Formula  Space group  Method  IPA optical dielectric constant  Abbe number  Spread in the absorption edge across light polarizations [eV]  Maximum theoretical power conversion efficiency (PCE) of a solar absorber layer 500 nm thick [%]  α(589 nm) [per μm]
orthorhombic InOBr  Pmmn, No. 59  r²SCAN+rVV10 with independent particles and HSE06's gap  3.87  23.3  0.27  0.9  0.00